Calculated properties

[phonons at Γ and the response to a field (r2SCAN+rVV10)] monoclinic InSbSe₃ (P2₁/m): zero-frequency dielectric constant ε(0) given to AMSET = 64.3, effective polar optical phonon energy = 20 meV
[phonons at Γ and the response to a field (r2SCAN)] Ag2ZnSnS4 (I-42m): zero-frequency dielectric constant ε(0) given to AMSET = 9.8, effective polar optical phonon energy = 34 meV